Calculated properties

Cd3SeC3 (space group #187) / hybrid DFT (HSE06) / lowest optical phonon at the zone centre (negative if imaginary): -446.8 cm⁻¹